Computed values

A vacant carbon site neighboring hydrogen at an interstitial site in 4H-silicon carbide (P6$_3$mc) (4H polytype, charge +3, on the C site with 4 Si at 1.89 Å) was studied in r2SCAN (remark: the vacancy's electrons may be shared out unevenly), where its Bader charge of Si (one atom 3.1 Å from the defect's centre) equals 2.75 e and its Bader charge of C (mean over 3 atoms 3.2 Å from the defect's centre) equals -2.71 e.

A Si atom (bonded to N and 3 C; one of 2 alike) of intact adsorbed SiMe3(NHSiMe3) on bare Si(100) slab with p(2×2) dimer buckling (coverage 0.85 per nm²) was studied in r2SCAN on r2SCAN+rVV10 geometries (remark: at best metastable, as a reacted form is lower), where its Bader charge of Si (ground state) equals 2.83 e, its Bader charge of Si (with the core hole, counting its charge) equals 1.99 e and its adsorbate's gain of Bader electrons with the core hole (which overstates the charge transfer) equals 0.18.